At the HSE06 level, Ta_Hf–Ba_Hf in monoclinic HfO2 (remark: the host may rearrange around Ba_Hf–Ta_Hf(+2); a lower state of Ba_Hf–Ta_Hf(+2) may be missing; the host may rearrange around Ba_Hf–Ta_Hf(+1)) shows a trap level Et − Ev (+1/+2) of 0.53 eV and a trap depth Ec − Et (+1/+2) of 5.16 eV. At the HSE06 level, Ga_Bi in Bi3GaS6 (space group Cmc2_1) (8b site (0.19, 0.4, 0.07)) shows a trap level Et − Ev (+2/+4) of 0.69 eV, a trap depth Ec − Et (+2/+4) of 1.46 eV, a trap level Et − Ev (0/+2) of 1.58 eV, a trap depth Ec − Et (0/+2) of 0.56 eV, a trap level Et − Ev (-2/0) of 1.78 eV and a trap depth Ec − Et (-2/0) of 0.36 eV. According to r²SCAN with HSE06 band edges, H_i in P2PtSi3 (space group P1) (remark: further charges may be stable) has a trap level Et − Ev (-1/+1) of 0.94 eV and a trap depth Ec − Et (-1/+1) of 0.08 eV. According to r²SCAN with HSE06 band edges, Cl_O in O3SrTi (space group R-3c) (remark: By its imaginary polar vibration the perfect crystal would distort at 0 K, and these numbers are for the undistorted form) has a trap level Et − Ev (0/+1) of 3.40 eV and a trap depth Ec − Et (0/+1) of 0.00 eV. According to DD-RSH-CAM, B_N in BLi3N2 (space group P2_1/c) (4e (0.07, 0.56, 0.78)) has a trap level Et − Ev (-2/-1) of 4.22 eV and a trap depth Ec − Et (-2/-1) of 1.70 eV. According to HSE06, Cl_O in GeO8Si3 (space group P3_221) (6c site (0.06, 0.85, 0.56)) has a trap level Et − Ev (0/+1) of 4.37 eV, a trap depth Ec − Et (0/+1) of 2.60 eV, a trap level Et − Ev (-1/0) of 4.65 eV and a trap depth Ec − Et (-1/0) of 2.32 eV. According to HSE06, B_N in cubic BN has a trap level Et − Ev (+1/+2) of 0.35 eV, a trap depth Ec − Et (+1/+2) of 5.45 eV, a trap level Et − Ev (0/+1) of 1.39 eV, a trap depth Ec − Et (0/+1) of 4.40 eV, a trap level Et − Ev (-1/0) of 2.61 eV and a trap depth Ec − Et (-1/0) of 3.19 eV. At the PBE0 level, V_O–Hf_Ge in α-quartz GeO2 shows a trap level Et − Ev (0/+2) of 3.69 eV. According to r²SCAN+rVV10 with HSE06 band edges, O_As in As4SnSr3 (space group Pnma) (4c site (0.18, 0.25, 0.79)) has a trap level Et − Ev (-1/+1) of 0.63 eV and a trap depth Ec − Et (-1/+1) of 0.52 eV. According to r²SCAN with HSE06 band edges, Al_Ge in Al2Ge2O7 (space group C2/c) has a trap level Et − Ev (0/+1) of 0.54 eV, a trap depth Ec − Et (0/+1) of 5.09 eV, a trap level Et − Ev (-1/0) of 1.62 eV and a trap depth Ec − Et (-1/0) of 4.00 eV. According to r²SCAN+rVV10 with HSE06 band edges, Li_Ca in CaCuSe2TeY (space group Cmcm) has a trap level Et − Ev (-1/0) of 0.03 eV and a trap depth Ec − Et (-1/0) of 1.44 eV. According to DD-RSH-CAM, As_Si in CN4Si2 (space group Aea2) has a trap level Et − Ev (-1/+1) of 3.76 eV and a trap depth Ec − Et (-1/+1) of 3.70 eV.